DFT results

Q: What does RPBE give for an O vacancy near the HfO2/SiO2/Si0.75Ge0.25(001) interface (Si0.75Ge0.25 strained to Si) (0.3 Å into the Si0.75Ge0.25 from interface 1, the upper (001) face of Si0.75Ge0.25 against SiO2, total charge 0, reaction: Si-Si + H2S → Si-SH + H-Si) (remark: one path at one site in one model; an end point may not be fully relaxed; the path dips below its end; not checked against measurements)?
A: The reaction energy (final less initial state) is 1.60 eV.